Calculated properties

Q: What does r2SCAN+rVV10 give for a free-standing (0001) film of 8 cation layers cut from α (corundum, R-3c) Al2O3 (indexed on a 4.8 × 4.8 × 13.0 Å cell, at -2% biaxial strain, bare) (remark: not checked against measurements)?
A: The in-plane σ_bulk parallel to the 4.66 Å cell edge at the same strain (σ > 0 in tension) is -13.17 GPa, the σ22 for bulk material strained to match the film (axis 2 in-plane and perpendicular to the 4.66 Å cell edge, tension positive) is -13.16 GPa, the magnitude of σxy in the identically strained bulk (x along the 4.66 Å cell edge, y in-plane) is 0.01 GPa, the diagonal component of the surface stress tensor along the 4.66 Å cell edge (tension positive) is -4.62 N/m, the surface stress component perpendicular to the 4.66 Å axis (positive in tension) is -4.62 N/m and the unsigned shear surface stress along the cell's 4.66 Å side is 0.00 N/m.